Computed values

Calculations on a C atom (in C6H17HfN2O; bonded to 3 H and C; one of 2 alike) of the adsorbed product of the step O-Hf(NEtMe)3* + H2O → O-Hf(NEtMe)2(OH)* + HNEtMe (earlier: Hf(NEtMe)4 binds at O-H and loses NEtMe as HNEtMe) on hydroxylated monoclinic HfO2(001), with 7.6 bridging OH per nm² (coverage 0.95 per nm²) with r²SCAN+rVV10 (remark: the product may have lower forms) yield a bond length C-H of 1.09 Å, a bond length C-C of 1.53 Å and a height above the adsorbate-free surface's top heavy atom of 2.6 Å. Calculations on a C atom (bonded to 3 H and O) of intact adsorbed MeOH on hydroxyl-covered monoclinic ZrO<sub>2</sub>(-111) with a bridging OH density of 4.5 × 10¹⁴ cm⁻² (adsorbed at an areal density of 0.75/nm²) with r²SCAN+rVV10 (remark: a bond of the surface opens) yield a bond length C-H of 1.09 Å, a bond length C-O of 1.43 Å and a height above the adsorbate-free surface's top heavy atom of 1.3 Å. Calculations on a C atom (bonded to H, 2 C and Ru; one of 4 alike) of intact adsorbed RuCp2 on pristine (001) facet of C54-type TiSi<sub>2</sub> (adsorbed at an areal density of 0.64/nm²) with r²SCAN+rVV10 (remark: the thin slab distorts; the surface is metastable, as it has a lower form; partly dissociated, with a bond stretched by over 18%) yield a bond length C-H of 1.08 Å, a shortest bond length C-C of 1.40 Å, a longest bond length C-C of 1.44 Å, a bond length C-Ru of 2.31 Å and a height above the adsorbate-free surface's top heavy atom of 4.0 Å. With r²SCAN+rVV10, we obtain for a C atom (bonded to 3 H and C; one of 3 alike) of intact adsorbed AlEt3 on Si(100)-2×1 surface saturated with H–Si–Si–OH dimers, all oriented the same way within a row (adsorbed at an areal density of 0.85/nm²) a bond length C-H of 1.09 Å, a bond length C-C of 1.54 Å and a height above the adsorbate-free surface's top heavy atom of 2.4 Å. With r²SCAN+rVV10, we obtain for a C atom (in C4H10AlO; bonded to 3 H and C; one of 2 alike) of the adsorbed product of the step O-H* + AlMe2(OiPr) → O-AlMe(OiPr)* + CH4 on hydroxylated (0001) surface of α-Al<sub>2</sub>O<sub>3</sub> with a bridging OH density of 15.3 nm⁻² (adsorbed at an areal density of 0.73/nm²) (remark: the product may have lower forms) a bond length C-H of 1.09 Å, a bond length C-C of 1.52 Å and a height above the adsorbate-free surface's top heavy atom of 4.3 Å. Calculations on a C atom (in a molecule with no bond to the surface; bonded to H, C and 2 Co) of intact adsorbed dicobalt hexacarbonyl tert-butylacetylene on CH<sub>3</sub>-functionalized a-SiO<sub>2</sub> with 4.1 Si-CH<sub>3</sub> sites per nm² (adsorbed at an areal density of 0.69/nm²) with r²SCAN+rVV10 (remark: one small patch, and a learned potential made the glass) yield a bond length C-H of 1.08 Å, a bond length C-C of 1.34 Å, a shortest bond length C-Co of 1.94 Å, a longest bond length C-Co of 1.95 Å and a height above the adsorbate-free surface's top heavy atom of 1.2 Å. Calculations on a C atom (bonded to 3 H and C; 3.8 Å above the adsorbate-free surface's top heavy atom) of intact adsorbed acetylacetone (enol) on O(2×1)/Mo(110) with threefold-hollow adsorption at θ_O = 0.5 (adsorbed at an areal density of 0.89/nm²) with r²SCAN+rVV10 (remark: at best metastable, as a reacted form is lower) yield a bond length C-H of 1.09 Å and a bond length C-C of 1.49 Å. With r²SCAN+rVV10, we obtain for a C atom (in C6H12; bonded to H and 2 C, and to Ru of the surface; C-C 1.49 to 1.53 Å, C-surface Ru 2.17 Å) of reacted 3-hexyne (turned into C6H11 (with H from the slab, on H and Ru)) on ruthenium (0001) bearing a complete H adlayer in the fcc positions (adsorbed at an areal density of 0.99/nm²) (remark: other products may be lower) a bond length C-H of 1.10 Å and a height above the adsorbate-free surface's top heavy atom of 2.1 Å. Calculations on a C atom (in C5H4N; bonded to H, N and C) of reacted pyridine (split into C5H4N (on Ir and O) and H (on Ir)) on p(2×2)-O/Ir(111) (0.25 ML, fcc hollow) (adsorbed at an areal density of 0.98/nm²) with r²SCAN+rVV10 (remark: other products may be lower) yield a bond length C-H of 1.08 Å, a bond length C-N of 1.36 Å, a bond length C-C of 1.37 Å and a height above the adsorbate-free surface's top heavy atom of 1.7 Å. Calculations on a C atom (in C2H5O3Zn; bonded to 2 H, O and C) of the adsorbed product of the step O-ZnEt* + O3 → O-Zn(OOOEt)* (earlier: ZnEt2 binds at O-H and loses Et as C2H6) on (0001) face of wurtzite-structure ZnO after hydroxylation, carrying 5.6 OH bridges per nm² (adsorbed at an areal density of 0.92/nm²) with r²SCAN+rVV10 (remark: the slab has an unscreened polarization field; the product may have lower forms) yield a bond length C-H of 1.09 Å, a bond length C-O of 1.43 Å, a bond length C-C of 1.51 Å and a height above the adsorbate-free surface's top heavy atom of 2.9 Å. Calculations on a C atom (bonded to 3 H and N; one of 2 alike) of intact adsorbed HNMe2 on bare, unpassivated (10-10) AlN (adsorbed at an areal density of 1.08/nm²) with r²SCAN+rVV10 yield a bond length C-H of 1.09 Å, a bond length C-N of 1.47 Å and a height above the adsorbate-free surface's top heavy atom of 2.5 Å. Calculations on a C atom (in C5H5; bonded to H and 2 C, and to Ni of the surface; one of 4 alike) of reacted MgCp2 (split into C5H5Mg (on Ni) and C5H5 (on Ni and Si)) on clean NiSi(010) (Pnma setting, b the shortest axis) (adsorbed at an areal density of 0.89/nm²) with r²SCAN+rVV10 (remark: the thin slab distorts; the surface is metastable, as it has a lower form; other products may be lower) yield a bond length C-H of 1.08 Å, a shortest bond length C-C of 1.40 Å, a longest bond length C-C of 1.46 Å, a bond length C-Ni (to the surface) of 2.21 Å and a height above the adsorbate-free surface's top heavy atom of 2.3 Å.